the (010) monoclinic double perovskite NbInSr2O6 surface (11.5 Å film) was studied in DFT-HSE06, where its E_vac − E_CBM equals 2.5 eV.
Within HISS, the (11-20) surface of 2H-YCuO2 [P63/mmc] (3.5 Å film) (remark: doubtful: it includes the strain energy of another functional's geometry) is found to have a surface energy σ of 0.9 J m-2.
Within LDA+U, substitutional Sb on the Cu site in 2H delafossite cuprous aluminate (1 in 8) (remark: doubtful: the moment doesn't fit the electron count, so bands are partly filled on this k-mesh) is found to have a cell spin magnetic moment of 0.875 Bohr magnetons and a largest local spin magnetic moment μ_spin of 0.237 Bohr magnetons.
Cu2GaAsSe4 [I-42m] was studied in DFT-r2SCAN, where its unit-cell parameter a equals 5.711 Å, its unit cell dimension c equals 11.32 Å, its calculated density equals 5.285 g/cm³, its average distance from each atom to its closest neighbor equals 2.437 Å and its shortest interatomic distance equals 2.405 Å.